compound	space group	method	calculated bandgap [eV]
MoCoBa$_{2}$O$_{6}$	Fm$\bar{3}$m, #225	hybrid DFT (HSE06)	0.00
TiW	P4/mmm	DFT-PBE	0.00